HSE06 predicts that V_O near the a-SiO2/β-Ga2O3(-201) interface (1.2 Å into the β-Ga2O3 from interface 2, at a site bonded to 3 Ga + 1 Si) (remark: one site in one model; a metastable level; this method missed its lab check) has a vertical level above valence band of β-Ga2O3 (charge +1 to 0) of 4.34 eV, a Franck-Condon shift in the final state of the +1 → 0 charge transition of 1.51 eV, a vertical level above valence band of β-Ga2O3 (charge 0 to +1) of 1.07 eV, a Franck-Condon shift in the final state of the 0 → +1 charge transition of 1.76 eV and a configuration coordinate displacement ΔQ for the +1/0 transition of 8.6 amu^½ Å.